First-principles data

## hafnium nitride (Hf5N4) (R-3m, rhombohedral)
r²SCAN results
density: 13.61 g/cm³
energy above competing phases: 65 meV/atom
cohesive energy: 7.34 eV/atom
states at Fermi level: 0.46 per eV per atom

## kesterite Cu2BeSnSe4
r²SCAN results
shear modulus: 31 GPa
Young's modulus: 81 GPa

## CaZr(BO3)2 (R-3, rhombohedral)
r2SCAN+rVV10 results
calculated band gap: 5.06 eV

## zinc aluminum selenide (Zn3Al2Se6) (C2, monoclinic)
r2SCAN+rVV10 results
formation energy: -0.91 eV/atom

## dolomite-type SrSn(BO3)2
r2SCAN+rVV10 results
calculated band gap: 4.66 eV

## intermetallic CaPtZn (Cmcm, orthorhombic)
r²SCAN results
magnetic moment: 0.00 μB/atom

## silver palladium sulfide (AgPd3S4) (P42/m, tetragonal), neutral S monovacancy
r²SCAN results
change of the net moment by a vacancy: 0.00 μB

## MgSb2Te4 (R-3m, rhombohedral), pair: Mg Sb
a learned potential results
cost of the cheapest exchange of two atoms by a learned potential, in cells that it relaxed and DFT didn't: -0.07 eV
height of the lowest other order in the smallest cells, or in any if it lies clearly below the crystal, by a learned potential, in cells that it relaxed and DFT didn't: -6 meV per atom

## intermetallic ErPdIn (P-62m, hexagonal)
r2SCAN+rVV10 results
density: 10.30 g/cm³
energy above competing phases: -31 meV/atom
states at Fermi level: 0.70 per eV per atom

## magnesium mercury iron selenide (Mg3Hg12FeSe16) (I-43m, cubic)
HSE results
calculated band gap: 0.79 eV

## In2TeS2 (I41md, tetragonal)
r2SCAN+rVV10 results
electrons' least distance to the next band, among the states near their edge: 0.55 eV
electron mass in the lightest direction: 0.25 mₑ
electron mass in the heaviest direction: 0.25 mₑ
distance from the electrons' edge to the other spin's: 0.00 eV
electrons' distance to the next band at their edge: 0.64 eV
holes' least distance to the next band, among the states near their edge: 0.00 eV

## V6GeSi (Pm-3), no spin
r²SCAN results
shear modulus: 56.1 GPa
Young's modulus: 154 GPa

## terbium gold telluride (Tb6AuTe5) (C2/m, monoclinic)
r²SCAN results
remark: 4f moments left out
magnetic moment: 0.00 μB/atom

## RuMo2Se4 (P-1), (100) surface
the study of adsorption in HSE06+D4 (starting from r2SCAN+rVV10's structures) results
adsorption energy of CO by HSE06+D4: -1.50 eV

## calcium iridium oxide (Ca4IrO6) (R-3c, rhombohedral)
HSE results
calculated least direct gap: 1.34 eV

## Mn2GeI6 (P-31m)
r2SCAN+U+rVV10 results
shear modulus: 10 GPa
Young's modulus: 26 GPa